Calculations on cleavage on the (101) plane of niobium trialuminide (NbAl3) (space group #139) (D0_22 structure, stepped cleavage in a 5.07 × 7.42 Å cell, γ = 73°) with PBEsol on rescaled r2SCAN geometries (remark: not checked against measurements; may be of another magnetic state) yield a relaxed work of separation W_sep for the lowest-energy structure found with r2SCAN (both surfaces combined) of 4.27 J m-2.
With r2SCAN, we obtain for an O atom (bonded to 2 Ga and 2 Zn; 3.89 Å from the defect) at an O vacancy with one H 2.0 Å away (charge -1; as H on metal; the missing O was bonded to 3 Ga; the metals nearest to the vacant site are Ga at 1.2 Å, Ga at 1.5 Å, Ga at 2.9 Å, Ga at 3.3 Å and Ga at 3.5 Å) in amorphous Ga-Zn mixed oxide with a molar Ga-to-Zn ratio of 5:1 (remark: such values missed their lab check; a learned potential made the glass; metals trap two of the electrons; includes a lasting rearrangement of the glass) a C_Q (e²qQ/h) of ¹⁷O of 4.54 MHz and a quadrupole asymmetry parameter η of 0.70.
With PBEsol, we obtain for interstitial Cr (Cr_i) in cubic boron nitride (electrically neutral) (remark: from a small supercell, whose images affect the defect strongly) a 6th shortest Cr–N interatomic distance of 1.98 Å.
Calculations on an H atom (neighbours Ga at 1.54 Å (which has 3 O); nearest O at 2.71 and 2.78 Å) at an O vacancy holding one H (charge -1; as H on metal; the missing O was bonded to 2 Ga and 1 Zn; nearest metals Zn at 1.7 Å, Ga at 1.7 Å, Ga at 2.1 Å, Zn at 3.4 Å and Ga at 3.5 Å) in amorphous Ga-Zn mixed oxide with a molar Ga-to-Zn ratio of 1:1 with HSE06 on r2SCAN geometries (remark: such values missed their lab check, which had only other elements; a learned potential made the glass; metals trap two of the electrons) yield a C_Q(²H) of 0.081 MHz and a quadrupole asymmetry parameter η of 0.08.